Calculated properties

Pt(111)/amorphous HfO2/Pt(111) stack, Pt atom (bonded to 9 Pt at 2.77 to 3.06 Å and 2 Hf at 2.88 to 3.15 Å; 2.9 Å from the defect's centre; 0.3 Å outside the electrode's outer plane) at H on O's site (1.9 Å into the amorphous HfO2 from the electrode's outer plane) in a stack
functional: r2SCAN
remark: one small model of the interface; the stack has a lower, rebuilt form; includes a wider rearrangement of the stack; atoms move off their sites
Bader charge of Pt (ground state): -0.44 e

uncovered (111) face of platinum, surface Pt atom (bonded to 9 Pt, and to F of the adsorbate; 0.1 Å above the adsorbate-free surface's top heavy atom; one of 2 alike) beside reacted F2 (split into 2 × F (on Pt)), coverage 0.94 per nm²
functional: r2SCAN on r2SCAN+rVV10 geometries
remark: other products may be lower
Bader charge of Pt (ground state): 0.32 e
Bader charge of Pt (with the core hole, counting its charge): 0.30 e